Simulation summary

Compound; System; Theory; Remark; Shortest nonbonded distance from adsorbate H to surface Cl [Å]; Largest change in C-H bond length on adsorption [Å]
CH4 adsorbed on GaN(0001), Cl-terminated at θ = 3/4 with respect to top Ga; 0.95 intact molecules per nm²; r2SCAN+rVV10; the slab has an unscreened polarization field; 3.15; 0.001